Q: What does HSE give for ordered Sn0.375Ge0.25Si0.375 (P3m1)?
A: The second-order elastic constant C44 is 34.01 GPa, the ν_VRH is 0.256, the empirically predicted hardness HV is 5.476 GPa, the longitudinal acoustic velocity (polycrystalline average) is 4.859 km/s, the transverse wave speed cT in a polycrystalline solid is 2.783 km/s and the Debye temperature derived from elastic moduli is 310.9 K.

Task: estimate the SevenNet-0+D3(BJ) (machine-learned potential) result for Be2HgCd2Se5 (R3m).
Answer: second-order elastic constant C44 9.35 GPa, ν_VRH 0.390, longitudinal acoustic velocity (polycrystalline average) 3.632 km/s, transverse wave speed cT in a polycrystalline solid 1.542 km/s and Debye temperature derived from elastic moduli 180.6 K

Q: What does PET-OMat-S (machine-learned potential) give for GaNi2V (P4/mmm)?
A: The second-order elastic constant C44 is 111.6 GPa, the ν_VRH is 0.314, the longitudinal acoustic velocity (polycrystalline average) is 5.771 km/s, the transverse wave speed cT in a polycrystalline solid is 3.005 km/s and the Debye temperature derived from elastic moduli is 436.1 K.

Q: What does PET-OMat-S (machine-learned potential) give for AlAuV4C2 (P-6m2)?
A: The second-order elastic constant C44 is 91.06 GPa, the ν_VRH is 0.260, the longitudinal acoustic velocity (polycrystalline average) is 6.245 km/s, the transverse wave speed cT in a polycrystalline solid is 3.557 km/s and the Debye temperature derived from elastic moduli is 509.6 K.